First-principles data

gas-phase reaction Rh(Me-amd)(C2H4)2 + NH3 → Rh(NH2)(C2H4)2 + HMe-amd, Me-amd: N,N'-dimethylacetamidinato | transition-state theory on ωB97M-V//PBE0-D3(BJ) (remark: not checked against measurements; the saddle lies below the separated products; the barrier from the reactants' complex may be much higher) | log10 of the rate per molecule in s⁻¹ under 100 Pa of the co-reactant (200 °C): -5.7 | log10 of the rate per molecule in s⁻¹ under 100 Pa of the co-reactant (300 °C): -3.2 | log10 of the rate per molecule in s⁻¹ under 100 Pa of the co-reactant (400 °C): -1.4
conversion of adsorbed CHCHCHCHCC and adsorbed oxygen into adsorbed CCHCHCHCC and adsorbed OH on Mo(111) | r²SCAN+rVV10//rev-vdW-DF2 (remark: the same calculation in rev-vdW-DF2 missed its lab check) | activation barrier from the separately adsorbed reactants: 0.71 eV